Simulation summary

compound	system	functional	remark	shortest Cu–Cu bond length [Å]	largest bond length d(Cu–Cu) [Å]	distance from surface Cu to the bonded O atom of the adsorbate [Å]
bare Cu(100)	surface Cu atom (bonded to 8 Cu, and to O of the adsorbate; level with the adsorbate-free surface's top heavy atom; one of 4 alike) beside intact adsorbed Mo(CO)6, coverage 0.99 per nm²	r2SCAN+rVV10	at best metastable, as a reacted form is lower	2.45	2.65	2.26